DFT results

Task: estimate the r2SCAN result for La2CP [#1].
Answer: lanthanum 5d occupation number per atom 2.0, occupied La 5d band centre relative to E_F -2.69 eV, lanthanum 4f occupation number per atom 0.2, occupied La 4f band centre relative to E_F -1.98 eV, carbon 2p occupation number per atom 3.0 and occupied C 2p band centre relative to E_F -4.01 eV

Q: What does r2SCAN give for the barium strontium silicide Ba2Sr3Si4 [#14]?
A: The barium 5p occupation number per atom is 6.0, the occupied Ba 5p band centre relative to E_F is -13.71 eV, the silicon 3p occupation number per atom is 3.8 and the occupied Si 3p band centre relative to E_F is -1.50 eV.

Task: estimate the r2SCAN result for InAg2GeS4 [#82].
Answer: silver 4d occupation number per atom 9.8, occupied Ag 4d band centre relative to E_F -4.27 eV, indium 5s occupation number per atom 1.0, occupied In 5s band centre relative to E_F -7.86 eV, indium 5p occupation number per atom 1.5 and germanium 4s occupation number per atom 1.6

Q: What does r2SCAN+rVV10 give for P4N4Br8 [#86]?
A: The phosphorus 3p occupation number per atom is 1.7, the occupied P 3p band center relative to the valence band maximum is -5.53 eV, the nitrogen 2p occupation number per atom is 4.3, the occupied N 2p band center relative to the valence band maximum is -3.08 eV, the bromine 4p occupation number per atom is 5.1 and the occupied Br 4p band center relative to the valence band maximum is -1.83 eV.

Task: estimate the r2SCAN result for CuPmOS [#129].
Answer: sulfur 3p occupation number per atom 4.9 and occupied S 3p band center relative to the valence band maximum -3.86 eV

Task: estimate the r2SCAN result for Ca2YHfP4 [P2/m].
Answer: yttrium 4d occupation number per atom 2.0, hafnium 5d occupation number per atom 2.7, phosphorus 3p occupation number per atom 4.2 and occupied P 3p band centre relative to E_F -1.65 eV

Q: What does r2SCAN give for the titanium indium phosphide Ti6In2P [#189]?
A: The phosphorus 3p occupation number per atom is 3.8 and the occupied P 3p band centre relative to E_F is -4.45 eV.

Q: What does r2SCAN+U+rVV10 give for the uranium vanadium chloride UVCl6 [#12]?
A: The uranium 6d occupation number per atom is 2.1, the uranium 5f occupation number per atom is 2.8, the occupied U 5f band center relative to the valence band maximum is -0.81 eV, the vanadium 3d occupation number per atom is 3.6, the occupied V 3d band center relative to the valence band maximum is -1.02 eV and the chlorine 3p occupation number per atom is 5.3.

Task: estimate the r2SCAN result for intermetallic PrCo2In [#51].
Answer: indium 5p occupation number per atom 2.3 and occupied In 5p band centre relative to E_F -2.35 eV

Q: What does r2SCAN give for Na3B20 [Cmmm]?
A: The boron 2p occupation number per atom is 2.4 and the occupied B 2p band centre relative to E_F is -4.56 eV.

Task: estimate the r2SCAN result for HfRhPdIn [F-43m].
Answer: hafnium 5d occupation number per atom 2.8, occupied Hf 5d band centre relative to E_F -3.08 eV, rhodium 4d occupation number per atom 8.4, occupied Rh 4d band centre relative to E_F -2.70 eV, palladium 4d occupation number per atom 9.2 and occupied Pd 4d band centre relative to E_F -3.86 eV

Q: What does r2SCAN give for the lead manganese platinum oxide PbMnPtO6 [#163]?
A: The platinum 5d occupation number per atom is 7.5, the occupied Pt 5d band center relative to the valence band maximum is -3.97 eV, the oxygen 2p occupation number per atom is 4.9 and the occupied O 2p band center relative to the valence band maximum is -3.61 eV.

Q: What does r2SCAN give for CoRh2Ga3 [P4/mmm]?
A: The cobalt 3d occupation number per atom is 8.0, the occupied Co 3d band centre relative to E_F is -2.11 eV, the rhodium 4d occupation number per atom is 8.4, the occupied Rh 4d band centre relative to E_F is -3.10 eV, the gallium 4s occupation number per atom is 1.0 and the occupied Ga 4s band centre relative to E_F is -8.11 eV.

Task: estimate the r2SCAN result for intermetallic NbGaAl2 [#119].
Answer: aluminum 3p occupation number per atom 1.9 and occupied Al 3p band centre relative to E_F -4.27 eV

Task: estimate the r2SCAN+rVV10 result for CsScSn2Cl8 [P-3].
Answer: cesium 5p occupation number per atom 6.0, occupied Cs 5p band center relative to the valence band maximum -6.58 eV, scandium 3d occupation number per atom 1.5, tin 5s occupation number per atom 1.9, occupied Sn 5s band center relative to the valence band maximum -4.18 eV and tin 5p occupation number per atom 1.3

Task: estimate the r2SCAN result for the zirconium molybdenum silicide Zr2Mo3Si4 [#62].
Answer: zirconium 4d occupation number per atom 3.2, occupied Zr 4d band centre relative to E_F -2.92 eV, molybdenum 4d occupation number per atom 5.5, occupied Mo 4d band centre relative to E_F -2.94 eV, silicon 3p occupation number per atom 2.8 and occupied Si 3p band centre relative to E_F -4.09 eV